Computed values

At the DFT-PBEsol level, intermetallic Ru$_{2}$PtNiAl$_{4}$ in No. 99 shows a near-Fermi-level density of states (DOS, window half-width ≈ 0.2 eV) of 0.436 states/eV per atom.